Within a hydrogen-like model (on r2SCAN+rVV10's band mass), sodium substituting for zinc (NaZn) in InZnAsSe in R3m (remark: a hydrogen-like estimate) is found to have an acceptor ionization energy of 0.04 eV and a min(ET − EV, EC − ET) for the deepest defect level of 0.04 eV.
AgPdHf₄(001) surface in P4/mmm was studied in DFT-PBEsol, where its work function Φ equals 4.35 eV.